Simulation summary

Within r²SCAN+rVV10, Mg4Sb2S7 (No. 2) (ISPIN = 1) is found to have a formation energy per atom of -1.12 eV/atom.
Hf3Co2Cu2Sb4 (No. 115) was studied in DFT (r2SCAN), where its bulk modulus B equals 118 GPa.
Within r²SCAN+U, ilmenite-type NiMnO3 (R-3) is found to have a mean atomic volume of 9.5 Å^3/atom.
MgHg2 (I4/mmm) was studied in DFT (r2SCAN), where its total magnetic moment per atom equals 0.00 μB/atom.
Hf4Al3SiC7 (No. 156) was studied in r²SCAN, from the Fermi surface, where its directionally averaged Drude plasma energy equals 3.03 eV.
AlSbO4 (Cmmm) (temperature: 300) was studied in Boltzmann equation in PET-MAD, on a structure that the potential relaxed and DFT didn't, where its mean phonon thermal conductivity κph at 300 K from the Peierls-Boltzmann equation with a learned interatomic potential equals 40.88 W/m·K, its largest principal value of the lattice thermal conductivity tensor at 300 K (machine learning interatomic potential, phonon BTE) equals 55.21 W/m·K, its MLIP-BTE phonon thermal conductivity at 300 K, minimised over all directions equals 26.83 W/m·K, its κph anisotropy ratio (max/min, 300 K, MLFF + BTE) equals 2.06, its orientation-averaged phonon thermal conductivity at 300 K excluding phonon-isotope scattering (BTE with MLIP force constants) equals 41.30 W/m·K and its mean frequency-normalised phonon linewidth at 300 K from MLIP-based Boltzmann transport equals 0.79 %.
GeSiTe3 (No. 162) was studied in r²SCAN+D4, where its formation energy per atom equals -0.06 eV/atom.
KBa3Hg2Sb2O12 (No. 224) was studied in r²SCAN+rVV10, where its current spin polarization P (majority minus minority) equals 0.00 %, its root-mean-square band velocity at EF equals 3.29 10⁵ m/s, its minimum plasma energy ħω_p over all directions equals 2.68 eV, its ρ0λ equals 24.2 10⁻¹⁶ Ω m², its ρ × λ (best axis) equals 24.2 10⁻¹⁶ Ω m² and its resistivity–mean free path product along the least favorable axis equals 24.2 10⁻¹⁶ Ω m².